{"compound": "ordered In₀.₇₅Ga₀.₂₅N", "space_group": "P4̄3m, cubic", "method": "r²SCAN", "density [g/cm³]": 6.730, "mean distance to the nearest neighbour [Å]": 2.048, "lattice constant a [Å]": 4.877, "mean distance from Ga to its 4 nearest neighbours [Å]": 1.980, "mean distance from In to its 4 nearest neighbours [Å]": 2.159}
{"compound": "SrInGeH", "space_group": "P3m1", "method": "HSE", "computed band gap [eV]": 0.93}